First-principles data

crystal & space group & system & functional & remark & result & measured \\
\hline
Hg$_{3}$SnSeTe$_{3}$ & P4/mmm, no. 123 & same cell size and shape as Pb$_{3}$SnSeTe$_{3}$ & DFT-LDA & - & density of electronic states g(E) within roughly 0.2 eV on either side of the Fermi level 0.603 states/eV per atom & - \\
Al$_{2}$SnGeSe$_{3}$S & Cm, no. 8 & - & PET-MAD-S 1.6 (machine-learned potential) & doubtful: the cell and its end members may not have kept one structure & mixing energy relative to Al$_{2}$Sn$_{2}$Se$_{3}$S and Al$_{2}$Ge$_{2}$Se$_{3}$S in the Fmm2 structure -5.218 meV atom⁻¹ & - \\
ZnPbTe$_{2}$ & P$\bar{4}$m2, no. 115 & - & GGA-PBEsol & - & computed bandgap 0.17 eV & - \\
Sn$_{3}$Se$_{2}$Te$_{4}$ & P$\bar{3}$m1, no. 164 & same cell size and shape as Zr$_{3}$Se$_{2}$Te$_{4}$ & r2SCAN+D3(BJ) & - & density of electronic states g(E) within roughly 0.2 eV on either side of the Fermi level 0.286 states/eV per atom & - \\
ordered Sn$_{0.125}$Ge$_{0.25}$Si$_{0.625}$ & P3m1, no. 156 & - & PET-OMat-S (machine-learned potential) & - & E$_{f}$ 0.08 eV per atom & - \\
KBSiS$_{4}$ & I$\bar{4}$, no. 82 & - & PET-OMAD-S (machine-learned potential) & - & lowest optical-branch frequency at the BZ center (negative for an imaginary mode) 66.78 cm^-1; average lattice thermal conductivity at 300 K 2.094 W/m·K; phonon thermal conductivity perpendicular to the c-axis at 300 K 2.433 W/m·K; κ$_{L}$ along the c axis at 300 K 1.415 W/m·K; direction-averaged lattice contribution to the thermal conductivity at 300 K with every element isotopically pure 2.099 W/m·K & - \\
La$_{2}$Ge$_{2}$Se & R$\bar{3}$m, no. 166 & under an applied pressure of 2 GPa & r2SCAN+SOC & - & V/N 25.3 Å³/atom & - \\
Cr$_{2}$GaB & P6$_{3}$/mmc, no. 194 & - & r2SCAN meta-GGA & - & V/N 11.2 Å³/atom & - \\
ZnWO4 & P2/c & - & HSE06+BSE & - & binding energy of the lowest Q = 0 exciton 0.421 eV; lowest bright exciton energy 4.140 eV; RI at 589 nm (incl. excitons) 2.330 & refractive index = 2.2 \\
Mg$_{6}$HfO$_{8}$ & Fm$\bar{3}$m, no. 225 & - & GGA-PBEsol & - & m$_{e}$* 0.35 m_e & - \\
ordered In$_{0.5}$Al$_{0.5}$Sb & P$\bar{4}$m2, no. 115 & under an applied pressure of 3 GPa & HSE06 hybrid DFT & - & computed bandgap 1.43 eV & - \\
InAl$_{4}$P$_{2}$Sb$_{3}$ & Cm, no. 8 & - & r2SCAN meta-GGA & - & harmonic average of the effective mass of holes over crystal directions 0.340 m_e; largest normal-mode wavenumber at the simulation cell's Brillouin-zone center 404.1 cm^-1 & - \\